Simulation summary

r2SCAN meta-GGA predicts that yttrium replacing zirconium complexed with yttrium replacing hafnium in ordered Hf0.5Zr0.5O2 (Pc, monoclinic) (an ordered alloy, in its lowest form at each charge) (remark: not checked against measurements) has an Ω_rel at q = 0 of 17.9 Å^3, a strain derivative of the formation energy in charge state 0 under tensile biaxial strain in the (001) plane of -261 meV/% and a strain coefficient of the formation energy for uniaxial stress along [100], tension positive, charge state q = 0 of -14 meV/%.